Computed values

crystal	space group	case	method	remark	isotropic hyperfine constant a_iso of ¹³⁹La [MHz]	¹³⁹La dipolar hyperfine term A_dip (A∥ = A_iso + 2A_dip) [MHz]
hexagonal lanthanum oxide	P3̄m1, no. 164	Ge_La defect, charge 0, spin 1/2, about C3v symmetry, nucleus: La with 7 O at 2.38 to 2.76 Å, 5.22 Å from the atom with the most spin, mean of 3 alike	DD-PBE0 on HSE06 geometries	this charge is never the stable one; the isotropic part lacks core polarization	8.61	0.17